Simulation summary

4H-silicon carbide, Cd substituting for Si (Cd_Si), hexagonal Si position in the 4H lattice, charge q = +1, 3 unpaired e⁻, free-carrier scattering omitted, defects at 1E20/cm3 / PBEsol (partly with r2SCAN force constants) + T-matrix and Boltzmann transport (remark: the same calculation in r2SCAN missed its lab check on dopants that give free carriers; the defect's scattering is probably a little low; leaves out scattering by the defect's spin or reorientation; from a small supercell, whose images affect the defect strongly; sensitive to a small gap between the defect's levels) / average defect scattering rate of 2 THz phonons from the force-constant difference alone 0.38 ns⁻¹ / average defect scattering rate of 3 THz phonons from the force-constant difference alone 2.0 ns⁻¹ / average defect scattering rate of 4 THz phonons from the force-constant difference alone 6.8 ns⁻¹ / average defect scattering rate of 6 THz phonons from the force-constant difference alone 92 ns⁻¹ / average defect scattering rate of 8 THz phonons from the force-constant difference alone 120 ns⁻¹ / average defect scattering rate of 12 THz phonons from the force-constant difference alone 85 ns⁻¹